Within PBEsol on rescaled r2SCAN geometries, a He interstitial in Ni2Al3 (space group No. 164) (under 1 bar of He, if no compound forms) (remark: not checked against measurements) is found to have a log10 of the solubility in He atoms per host atom (100 °C) of -27.9, a log10 of the solubility in He atoms per host atom (400 °C) of -18.6 and a log10 of the solubility in He atoms per host atom (800 °C) of -14.2.